Computed values

When Ba5O2Sb2 (C2/m) is calculated with PBEsol, the formation energy is -1.74 eV/atom.

When ordered Cu2Zn0.5Cd0.5SnS4 (C2) is calculated with PBEsol, the volume is 20.1 Å³/atom.